compound & space group & method & result \\
\hline
Nb6InBi intermetallic & Pm-3 & PBEsol+DMFT & largest lasting moment of a d shell in the paramagnet 0.158 μB; largest instantaneous moment of a d shell 1.745 μB; mass enhancement of the quasiparticles 1.132 \\
yttrium palladium zinc oxide (Y2PdZnO6) & R-3 & PBEsol+DMFT & largest lasting moment of a d shell in the paramagnet 0.016 μB; largest instantaneous moment of a d shell 1.103 μB \\